First-principles data

## ZnCa4O5 [I4]
DFT-r2SCAN results
electron density of states mass: 0.44 m_e
effective density of conduction states at 300 K: 7.3e+18 per cm³
distance to the next conduction band: 1.99 eV
hole mass: 2.8 m_e
hole density of states mass: 16 m_e
effective density of valence states at 300 K: 1.5e+21 per cm³

## Sc8Ge3SbTe4 [R-3m]
DFT-r2SCAN results
resistivity times mean free path along worst axis: 43.2 ×10⁻¹⁶ Ω m²

## Ga3Co2Eu [Cmcm]
r²SCAN+U results
mean field temperature: 962 K
Curie Weiss temperature: 98 K
magnon bandwidth: 708 meV
fastest magnon speed: 7.2 km/s

## ordered Hf1.5Zr0.5N [P-3m1]
DFT-r2SCAN results
field gradient Vzz (Hf): -2.58 ×10²¹ V/m²
field gradient's asymmetry (Hf): 0.84
quadrupole coupling size (Hf): 210 MHz
highest NQR line (Hf): 41.6 MHz
field gradient Vzz (Zr): -0.62 ×10²¹ V/m²
field gradient's asymmetry (Zr): 0.00

## Pt6CrV [P-6m2]
DFT-r2SCAN results
resistivity times mean free path along worst axis: 17.0 ×10⁻¹⁶ Ω m²
spin polarisation of current: -3 %

## URa3Se7 [Imm2]
r²SCAN+rVV10 results
mean Bader charge (Ra): 1.48 e
mean Bader charge (U): 2.00 e
mean Bader charge (Se): -0.92 e

## PaNa4F10 [P4/m]
DFT-r2SCAN results
hole mass (in the ab plane): 14 m_e
hole mass (along c): 3.8 m_e

## MoTbB4 [Pbam]
DFT-r2SCAN results
bulk over shear modulus: 1.11
longitudinal sound speed: 7.95 km/s
transverse sound speed: 5.09 km/s
mean sound speed: 5.59 km/s
Debye temperature: 757 K
minimum lattice thermal conductivity: 2.1 W/(m K)

## SrSnSe2 [P4/mmm]
r²SCAN+rVV10 results
electrons per atom (filled shells, Sn 5s): 1.9
band centre from the valence band top (filled shells, Sn 5s): -6.47 eV
electrons per atom (filled shells, Sn 5p): 1.8
electrons per atom (filled shells, Se 4p): 5.0
band centre from the valence band top (filled shells, Se 4p): -3.03 eV

## Bi3Y4Se [Cmmm]
r²SCAN+rVV10 results
mean interband ε2 from 800 to 2500 nm: 3.8

## Co2U3Si7 [Cmmm]
DFT-r2SCAN results
formation energy: -0.51 eV per atom

## Ti6CoP2 [P-62m]
DFT-r2SCAN results
nearest neighbours (Ti–Co): 2.38 Å
nearest neighbours (Ti–P): 2.59 Å